Formula	Symmetry	System	Functional	Remark	Result
4H-silicon carbide	-	carbon-site oxygen (OC), hexagonal C site, spin moment 0 μB in charge state +2 and 1 μB in charge state +1	HISS	such values missed their lab check	photon energy of vertical emission on electron capture at charge +2, if radiative 0.62 eV; Franck-Condon photoionization energy for electron release from charge +1 2.07 eV; vertical optical emission energy, defect to valence band, charge +1 before capture 1.61 eV; vertical optical ionization energy, hole to the valence band, initial charge state +2 3.06 eV
monoclinic HfO2	P21/c	Mg on Hf's site, net spin 1 μB at charge +1 and 0 μB at charge 0	DFT (r2SCAN)	the same atoms are lower as another defect; such energies were too low in their lab check	photon energy of vertical emission on electron capture at charge +1, if radiative 3.30 eV
α-quartz silica	-	silicon-site rhenium (ReSi), M_tot = 4 μ_B at q = -1, M_tot = 3 μ_B at q = -2, metastable state at q = -2	DD-r2SCAN	the spin is unsure; such values missed their lab check	photon energy of vertical emission on electron capture at charge -1, if radiative 0.25 eV; Franck-Condon photoionization energy for electron release from charge -2 3.83 eV; vertical optical emission energy, defect to valence band, charge -2 before capture 6.75 eV; vertical optical ionization energy, hole to the valence band, initial charge state -1 10.33 eV
ordered Hf0.5Zr0.5O2	Pc	hafnium-site yttrium (YHf), total magnetic moment 1 μB for q = 0 and 0 μB for q = -1	DD-r2SCAN	the same atoms are lower as another defect; such values missed their lab check	photon energy of vertical emission on electron capture at charge 0, if radiative 3.99 eV
wurtzite GaN	P63mc	Sc on Ga's site next to interstitial H, net spin 1 μB at charge 0 and 0 μB at charge -1	hybrid DFT (HSE06)	one charge is never the lowest (negative U); the pair isn't bound at some charges; such energies were too low in their lab check	photon energy of vertical emission on electron capture at charge 0, if radiative 0.54 eV; Franck-Condon photoionization energy for electron release from charge -1 2.43 eV; vertical optical emission energy, defect to valence band, charge -1 before capture 0.79 eV; vertical optical ionization energy, hole to the valence band, initial charge state 0 2.67 eV
IGZO	P2/m	gallium-site manganese (MnGa), cation-ordered cell, M = 2 μB at charge +2, M = 3 μB at charge +1	HISS	such values missed their lab check	photon energy of vertical emission on electron capture at charge +2, if radiative 2.23 eV; vertical optical ionization energy, hole to the valence band, initial charge state +2 1.81 eV
silicon	-	hydrogen in an interstitial position complexed with carbon in an interstitial position (H_i–C_i), total magnetic moment 0 μB for q = +1 and 1 μB for q = 0	DD-r2SCAN	such values missed their lab check	photon energy of vertical emission on electron capture at charge +1, if radiative 0.55 eV; Franck-Condon photoionization energy for electron release from charge 0 0.82 eV; vertical optical emission energy, defect to valence band, charge 0 before capture 0.33 eV; vertical optical ionization energy, hole to the valence band, initial charge state +1 0.60 eV
gallium phosphide	-	gallium-site tungsten (WGa), total magnetic moment 2 μB for q = +1 and 1 μB for q = 0	HISS	such values missed their lab check	photon energy of vertical emission on electron capture at charge +1, if radiative 1.18 eV; Franck-Condon photoionization energy for electron release from charge 0 1.37 eV; vertical optical emission energy, defect to valence band, charge 0 before capture 1.17 eV; vertical optical ionization energy, hole to the valence band, initial charge state +1 1.36 eV
β-silicon nitride	-	nitrogen vacancy defect (VN), N site in a shell of 3 Si, mean radius 1.74 Å, charge states 0 and -1 with net moments of 1 μB and 0 μB respectively, the 0 state being metastable	HISS	such values missed their lab check	photon energy of vertical emission on electron capture at charge 0, if radiative 1.94 eV; Franck-Condon photoionization energy for electron release from charge -1 4.14 eV; vertical optical emission energy, defect to valence band, charge -1 before capture 2.49 eV; vertical optical ionization energy, hole to the valence band, initial charge state 0 4.68 eV
zinc-blende Si0.5Ge0.5	-	carbon in an interstitial position (C_i), ordered alloy, total magnetic moment 1 μB for q = +1 and 0 μB for q = 0	hybrid DFT (HSE06)	such energies were too low in their lab check	photon energy of vertical emission on electron capture at charge +1, if radiative 0.72 eV; Franck-Condon photoionization energy for electron release from charge 0 0.93 eV; vertical optical emission energy, defect to valence band, charge 0 before capture 0.16 eV; vertical optical ionization energy, hole to the valence band, initial charge state +1 0.37 eV
gallium arsenide	-	gallium-site hafnium (HfGa), total magnetic moment 0 μB for q = +1 and 1 μB for q = 0	HISS	such values missed their lab check	photon energy of vertical emission on electron capture at charge +1, if radiative 0.21 eV; Franck-Condon photoionization energy for electron release from charge 0 0.38 eV; vertical optical emission energy, defect to valence band, charge 0 before capture 1.34 eV; vertical optical ionization energy, hole to the valence band, initial charge state +1 1.51 eV
germanium	-	substitutional selenium (SeGe), total magnetic moment 0 μB for q = +2 and 1 μB for q = +1	DD-r2SCAN	such values missed their lab check	photon energy of vertical emission on electron capture at charge +2, if radiative 0.48 eV; Franck-Condon photoionization energy for electron release from charge +1 0.53 eV; vertical optical emission energy, defect to valence band, charge +1 before capture 0.17 eV; vertical optical ionization energy, hole to the valence band, initial charge state +2 0.22 eV